triclinic PuI<sub>2</sub>F<sub>4</sub> (space group P-1) / r²SCAN+rVV10 / total magnetic moment per atom 0.62 Bohr magnetons per atom
double hexagonal close-packed Ce (space group P6<sub>3</sub>/mmc) / r²SCAN / ε″ (interband, 0.5 eV) 185 / ε″ (interband, 0.75 eV) 124 / ε″ (interband, 1 eV) 80 / ε″ (interband, 1.25 eV) 56 / ε″ (interband, 1.5 eV) 50 / ε″ (interband, 2 eV) 47